First-principles data

Al6Ag (I4/mmm), V_Al (q = 0) defect (site 3 of 3), 35-atom cell, Ag-rich by MS-PBEl -> defect formation energy 0.66 eV
Cu4AgCa (F-43m), V_Cu (q = 0) defect, 24-atom cell, from the pure elements by hybrid DFT (HSE06) (remark: doubtful: it includes the strain energy of another functional's geometry) -> defect formation energy 0.73 eV
Al12MoW2Ti (Pmm2), O_i (q = 0) defect, 32-atom cell, from the pure elements by LAK (remark: doubtful: it includes the strain energy of another functional's geometry) -> defect formation energy -1.30 eV
Al2Zn2Y (I4/mmm), V_Al (q = 0) defect, 25-atom cell, from the pure elements by DFT (PBEsol) -> defect formation energy 1.78 eV
Mo3TiTe8 (Pmm2), V_Mo (q = 0) defect (site 3 of 3), 24-atom cell, from the pure elements by hybrid DFT (HSE06) (remark: doubtful: it includes the strain energy of another functional's geometry) -> defect formation energy 2.27 eV
Al8Cu4U (I4/mmm), U_Cu (q = 0) defect, 26-atom cell, from the pure elements by DFT (PBEsol) -> defect formation energy 2.75 eV
barium nitride hydride (R3m), V_H (q = 0) defect, 28-atom cell, from the pure elements by mBEEF (remark: doubtful: it includes the strain energy of another functional's geometry) -> defect formation energy 1.04 eV
AlYGe (I4/mmm), V_Y (q = 0) defect, 30-atom cell, from the pure elements by r2SCAN+rVV10 (remark: doubtful) -> defect formation energy 3.10 eV
Ga3AlN3As (Pm), neutral Ga vacancy (site 1 of 6), 32-atom cell, from the pure elements by DFT (r2SCAN) -> defect formation energy 2.06 eV
SnYMg2N (P4/mmm), V_N (q = 0) defect, 30-atom cell, from the pure elements by hybrid DFT (HSE06) (remark: doubtful: it includes the strain energy of another functional's geometry) -> defect formation energy 2.53 eV
Cu2LuLaO2Se2 (P4mm), Cu_Lu (q = 0) defect, 32-atom cell, from the pure elements by SevenNet-0 (machine-learned potential) -> defect formation energy 7.14 eV
AlGaNAs (P222_1), V_As (q = 0) defect, 32-atom cell, from the pure elements by r2SCAN+D3(BJ)-ATM -> defect formation energy 0.12 eV